Calculations on a (11$\bar{2}$0)-oriented surface of TiSiC$_2$ (R3m, no. 160) (6.4 Å thick) with PET-MAD-S 1.6 (machine-learned potential) yield a γ$_{surf}$ of 2.10 J/m².